Calculated properties

Q: What does r2SCAN+rVV10 give for a substitutional Co impurity at the Cr site in rhombohedral thallium chromium lead oxide Tl$_{2}$Cr$_{2}$PbO$_{8}$ (R$\bar{3}$m) (substituted fraction x = 1/4)?
A: The M$_{tot}$ per cell is 1 Bohr magnetons and the largest local spin magnetic moment μ$_{spin}$ is 0.422 Bohr magnetons.

Task: estimate the PBEsol+SOC result for Se substituting for Cl in Rb2LiLuCl6 (Fm-3m) (16.7% Se).
Answer: M$_{tot}$ per cell 0.989 Bohr magnetons, largest local spin magnetic moment μ$_{spin}$ 0.468 Bohr magnetons and magnitude of the largest atomic orbital magnetic moment 0.155 Bohr magnetons

Q: What does PBEsol give for neutral antisite Ni on the S sublattice in triclinic NiAgSO$_{4}$F (P$\bar{1}$) (supercell of 32 atoms)?
A: The M$_{tot}$ per cell is 4 Bohr magnetons and the largest local spin magnetic moment μ$_{spin}$ is 1.615 Bohr magnetons.

Task: estimate the r²SCAN result for a substitutional Se impurity at the N site in orthorhombic CN (Pnnm) (substituted fraction x = 1/32).
Answer: M$_{tot}$ per cell 1 Bohr magnetons and largest local spin magnetic moment μ$_{spin}$ 0.343 Bohr magnetons

Task: estimate the WC result for a substitutional S impurity at the F site (site 1 of 3) in monoclinic strontium manganese fluoride SrMnF$_{5}$ (C2/c) (substituted fraction x = 1/20) (remark: not the ground state).
Answer: M$_{tot}$ per cell 15 Bohr magnetons and largest local spin magnetic moment μ$_{spin}$ 3.630 Bohr magnetons

Task: estimate the PBEsol result for a substitutional Hg impurity at the Ag site in rhombohedral silver vanadium fluoride AgVF$_{6}$ (R$\bar{3}$) (substituted fraction x = 1/4).
Answer: M$_{tot}$ per cell 1 Bohr magnetons and largest local spin magnetic moment μ$_{spin}$ 0.267 Bohr magnetons

Q: What does BEEF-vdW give for a substitutional Ga impurity at the Zn site (6-fold site) in orthorhombic zinc vanadium oxide Zn$_{2}$VO$_{4}$ (Imma) (substituted fraction x = 1/8)?
A: The M$_{tot}$ per cell is 5 Bohr magnetons and the largest local spin magnetic moment μ$_{spin}$ is 1.210 Bohr magnetons.

Task: estimate the mTASK result for rhenium substituting for nickel in 2H-BaNiO3 (P63/mmc) (1 in 6).
Answer: M$_{tot}$ per cell 3 Bohr magnetons and largest local spin magnetic moment μ$_{spin}$ 1.233 Bohr magnetons

Task: estimate the BEEF-vdW result for a neutral vacancy on the La sublattice in monoclinic lithium lanthanum ruthenium oxide LiLa$_{2}$RuO$_{6}$ (P2$_{1}$/c) (supercell of 40 atoms) (remark: not the ground state).
Answer: M$_{tot}$ per cell 9 Bohr magnetons and largest local spin magnetic moment μ$_{spin}$ 1.630 Bohr magnetons

Q: What does DD-RSH-CAM give for a substitutional Ir impurity at the Pd site in tetragonal barium palladium phosphide Ba$_{4}$PdP$_{2}$ (I$\bar{4}$2d) (substituted fraction x = 1/4)?
A: The M$_{tot}$ per cell is 1 Bohr magnetons and the largest local spin magnetic moment μ$_{spin}$ is 0.050 Bohr magnetons.

Task: estimate the PBEsol result for a substitutional Rh impurity at the Co site (site 2 of 2) in tetragonal Co$_{2}$NiCuAl$_{4}$ intermetallic (P4mm) (substituted fraction x = 1/8) (remark: doubtful).
Answer: M$_{tot}$ per cell 0.119 Bohr magnetons and largest local spin magnetic moment μ$_{spin}$ 0.198 Bohr magnetons

Task: estimate the mBJ result for a substitutional Rh impurity at the Si site in eulytite (Bi$_{4}$Si$_{3}$O$_{12}$) (substituted fraction x = 1/6).
Answer: M$_{tot}$ per cell 1 Bohr magnetons and largest local spin magnetic moment μ$_{spin}$ 0.613 Bohr magnetons

Task: estimate the HISS result for a substitutional Li impurity at the Hg site in orthorhombic cesium sodium mercury sulfide CsNaHgS$_{2}$ (Cmme) (substituted fraction x = 1/6).
Answer: M$_{tot}$ per cell 1 Bohr magnetons and largest local spin magnetic moment μ$_{spin}$ 0.305 Bohr magnetons

Q: What does r2SCAN+rVV10 give for a neutral Sn-on-Te antisite in SrSnSeTe (Pmm2) (32-atom cell) (remark: doubtful: the moment doesn't fit the electron count, so bands are partly filled on this k-mesh)?
A: The M$_{tot}$ per cell is 1 Bohr magnetons and the largest local spin magnetic moment μ$_{spin}$ is 0.407 Bohr magnetons.

Q: What does DSH give for a neutral vacancy on the Ca sublattice in hexagonal calcium indium nitride Ca$_{3}$InN$_{3}$ (P6$_{3}$/m) (supercell of 28 atoms)?
A: The M$_{tot}$ per cell is 2 Bohr magnetons.

Task: estimate the LDA result for P substituting for S (next to 3 Ba and 3 Ca) in Ba2CaS3 (P-3m1) (1 in 12).
Answer: M$_{tot}$ per cell 1 Bohr magnetons and largest local spin magnetic moment μ$_{spin}$ 0.582 Bohr magnetons

Q: What does CAM-B3LYP give for a neutral vacancy on the Ga sublattice in triclinic GaCuCl$_{2}$I$_{2}$ (P1) (supercell of 36 atoms)?
A: The M$_{tot}$ per cell is 1 Bohr magnetons and the largest local spin magnetic moment μ$_{spin}$ is 0.523 Bohr magnetons.

Task: estimate the r²SCAN result for a substitutional Fe impurity at the Pt site in tetragonal potassium platinum hydride K$_{3}$PtH$_{5}$ (P4/mbm) (substituted fraction x = 1/4).
Answer: M$_{tot}$ per cell 2 Bohr magnetons and largest local spin magnetic moment μ$_{spin}$ 2.022 Bohr magnetons

Q: What does PBEsol give for a neutral vacancy on the Sc sublattice (site 1 of 3) in monoclinic scandium gallium nitride Sc$_{5}$GaN$_{6}$ (C2/m) (supercell of 36 atoms) (remark: doubtful)?
A: The M$_{tot}$ per cell is 0.095 Bohr magnetons and the largest local spin magnetic moment μ$_{spin}$ is 0.017 Bohr magnetons.

Task: estimate the LAK result for a neutral S vacancy (site 4 of 4) in Hf2PtS4Se2 (P3m1) (36-atom cell) (remark: doubtful: the moment doesn't fit the electron count, so bands are partly filled on this k-mesh).
Answer: M$_{tot}$ per cell 1.122 Bohr magnetons and largest local spin magnetic moment μ$_{spin}$ 0.134 Bohr magnetons

Q: What does BLYP give for a neutral native Cd interstitial in monoclinic Cd$_{4}$SSe$_{3}$ (Pm) (supercell of 32 atoms)?
A: The M$_{tot}$ per cell is 0.001 Bohr magnetons and the largest local spin magnetic moment μ$_{spin}$ is 0.000 Bohr magnetons.

Q: What does PBEsol give for a neutral vacancy on the As sublattice (4-fold site) in monoclinic Al$_{3}$B$_{3}$P$_{4}$As$_{2}$ (Cm) (supercell of 48 atoms)?
A: The M$_{tot}$ per cell is 1 Bohr magnetons and the largest local spin magnetic moment μ$_{spin}$ is 0.242 Bohr magnetons.

Task: estimate the optPBE-vdW result for neutral antisite As on the In sublattice (site 7 of 7) in monoclinic GaIn$_{7}$AsSb$_{7}$ (Cm) (supercell of 48 atoms) (remark: doubtful).
Answer: M$_{tot}$ per cell 0.445 Bohr magnetons and largest local spin magnetic moment μ$_{spin}$ 0.044 Bohr magnetons

Q: What does PBEsol give for a substitutional Ca impurity at the Rb site in trigonal rubidium hafnium fluoride Rb$_{2}$HfF$_{6}$ (P$\bar{3}$m1) (substituted fraction x = 1/6) (remark: doubtful)?
A: The M$_{tot}$ per cell is 0.924 Bohr magnetons.